Simulation summary

When a surface Ge atom (bonded to H, Si and Ge, and to Si of the adsorbate; 1.5 Å below the adsorbate-free surface's top heavy atom) beside reacted SiH2I2 (split into H2ISi (on Ge) and I (on Si)) on Si$_{0.5}$Ge$_{0.5}$(100) with all dimers as OH–Si–Ge–H, alternating in orientation along the row (surface coverage 0.82 nm⁻²) is calculated with r2SCAN on r2SCAN+rVV10 geometries (remark: one random arrangement of the alloy; other products may be lower), the Ge Bader charge (ground state) is 0.08 e and the final-state partial charge on Ge from Bader analysis, including the charge of the core hole is -0.43 e.
When a surface Ge atom (bonded to 3 Ge, and to O of the adsorbate; 0.4 Å below the adsorbate-free surface's top heavy atom) beside the adsorbed product of the step MeOH → OMe* + H* (MeOH dissociates at a bond to H) on bare Ge(100), with buckled dimers (p(2×2)) (coverage 0.78 per nm²) is calculated with r2SCAN on r2SCAN+rVV10 geometries (remark: the product may have lower forms), the Ge Bader charge (ground state) is 0.65 e and the final-state partial charge on Ge from Bader analysis, including the charge of the core hole is 0.43 e.
When rhodium-site germanium in RhAl (space group Pm-3m, No. 221) is calculated with r²SCAN, the QTAIM atomic charge q(Ge) is -1.15 e, the atomic magnetic moment of germanium is 0 μB, the V$_{rel}$ is 6.0 Å3, the d$_{min}$(Ge-Al) is 2.63 Å and the d$_{min}$(Ge-Rh) is 2.98 Å.
We ran r²SCAN on a germanium–scandium defect pair (Ge$_{Al}$–Sc$_{Al}$) in w-AlN (charge +1, atom: Ge with 4 N at 1.85 to 1.89 Å, part of the defect) and found that its net Bader charge on Ge in the ground state is 2.03 e.
We ran r²SCAN on Ge migration by the vacancy mechanism in MoP (space group P-6m2) (on Mo's site, paired with a vacancy of Mo) (remark: a structure wasn't relaxed in its final electronic state) and found that its Q$_B$(Ge, TS) from Bader charge analysis is 0.33 e, its local magnetic moment on Ge in the transition state is 0 μB, its relaxation volume ΔV$_{rel}$ at the transition state is 8.4 Å3, its d$_{min}$(Ge-P) at the TS is 2.47 Å and its d$_{min}$(Ge-Mo) at the TS is 2.83 Å.